According to WC, zinc-blende cadmium sulfide (110) (8.3 Å thick film) has a surface energy of 0.47 J/m2.
According to r2SCAN meta-GGA, a (100)-oriented surface of permingeatite (Cu3SbSe4) (8.6 Å thick film) (remark: doubtful: it includes the strain energy of another functional's geometry) has a surface energy of 0.61 J/m2.
According to SevenNet-l3i5 (machine-learned potential), Tl2FeGeTe4 (100) (I-42m, tetragonal) (8.2 Å thick film) has a surface energy of 0.09 J/m2.
According to DFT (PBE), CaF2-type iron disilicide (111) (9.3 Å thick film) has a surface energy of 1.34 J/m2.
According to DFT (PBE), intermetallic Nb2W (001) (Fmmm, orthorhombic) (13.7 Å thick film) (remark: doubtful: it includes the strain energy of another functional's geometry) has a surface energy of 2.10 J/m2.
According to DFT (PBE), a (010)-oriented surface of HfZrO4 (HZO) (P21/m, monoclinic) (5.4 Å thick film) has a surface energy of 1.58 J/m2.
At the DFT (PBEsol) level, intermetallic BaCu2Ga (11-20) (R-3m, rhombohedral) (8.7 Å thick film) (remark: doubtful: it includes the strain energy of another functional's geometry) shows a surface energy of 0.91 J/m2.
According to WC, zinc-blende boron phosphide (110) (8.0 Å thick film) (remark: doubtful: it includes the strain energy of another functional's geometry) has a surface energy of 2.23 J/m2.
At the r2SCAN meta-GGA level, Ti2CN (010) (Cmmm, orthorhombic) (10.6 Å thick film) shows a surface energy of 1.61 J/m2.
At the DFT (PBE) level, a (11-20)-oriented surface of indium gallium aluminum antimonide InGa2AlSb4 (R3m, rhombohedral) (4.4 Å thick film) (remark: doubtful: it includes the strain energy of another functional's geometry) shows a surface energy of 0.34 J/m2.
According to DFT-LDA, WZ indium arsenide (11-20) (4.3 Å thick film) has a surface energy of 0.54 J/m2. When InAs (F-43m) is measured, the surface energy is 0.43 J/m² (single crystal, (110) face, indentation).
According to DFT (PBEsol), a (001)-oriented surface of NiH (nickel hydride) (Fm-3m, cubic) (5.6 Å thick film) (remark: doubtful: it includes the strain energy of another functional's geometry) has a surface energy of 1.64 J/m2.
At the r2SCAN meta-GGA level, In2NP (11-20) (P3m1, trigonal) (5.8 Å thick film) shows a surface energy of 0.67 J/m2.
At the DFT-LDA level, Cd2NF (11-20) (R-3m, rhombohedral) (3.5 Å thick film) shows a surface energy of 1.26 J/m2.
At the optB88-vdW level, face-centered cubic ruthenium (111) (6.5 Å thick film) (remark: doubtful: it includes the strain energy of another functional's geometry) shows a surface energy of 2.50 J/m2.
According to DFT (PBEsol), the (100) surface of NbGa3 (I4/mmm) (7.7 Å film) (remark: doubtful: it includes the strain energy of another functional's geometry) has a surface energy of 1.77 J/m2.